Calculated properties

A vacancy of Si next to interstitial O in 4H-SiC [P63mc] (4H polytype, charge -1, spin 1/2, on the hexagonal site of Si, about Cs symmetry, nucleus: C with 4 Si at 1.88 to 1.90 Å, 2.87 Å from the atom with the most spin) was studied in DD-PBE0 on HSE06 geometries, where its carbon-13 contact hyperfine coupling equals 11.7 MHz, its dipolar ¹³C hyperfine coupling constant T (A∥ = a_iso + 2T) equals 2.78 MHz and its ∫(ρ↑ − ρ↓) dV over the atom's Voronoi cell equals 0.026 electrons.

A vacancy of C next to a vacancy of C in C [Fd-3m] (charge +1, spin 1/2, about Cs symmetry, nucleus: C with 3 C at 1.49 to 1.51 Å, 2.64 Å from the atom with the most spin) was studied in r2SCAN on HSE06 geometries (remark: may be spin-contaminated; in a test radical the isotropic part was over 25% off the all-electron value), where its carbon-13 contact hyperfine coupling equals -128 MHz and its dipolar ¹³C hyperfine coupling constant T (A∥ = a_iso + 2T) equals -35.7 MHz.